First-principles data

ScHfSb in P4/nmm was studied in r²SCAN+rVV10, where its shear modulus of elasticity equals 42 GPa and its Young's modulus (Y) equals 110 GPa.

Within r²SCAN, CsCl-type CaHg is found to have a shear modulus of elasticity of 23 GPa and a Young's modulus (Y) of 58 GPa.

Within r²SCAN, orthorhombic YbBr₂ in Pnnm, No. 58 is found to have a shear modulus of elasticity of 12 GPa and a Young's modulus (Y) of 31 GPa.

orthorhombic Rb₂PbO₃ in Cmc2₁, No. 36 was studied in r²SCAN, where its shear modulus of elasticity equals 18 GPa and its Young's modulus (Y) equals 46 GPa.